First-principles data

An In atom (bonded to 4 O at 2.04 to 2.13 Å) in low-density amorphous InGaZnO₄ (5.53 g/cm³) (melt-quench model no. 3, without defects) was studied in r2SCAN with semicore states (remark: such values missed their lab check, which had only other elements; a learned potential made the glass), where its ¹¹⁵In quadrupolar coupling constant C_Q equals -222 MHz.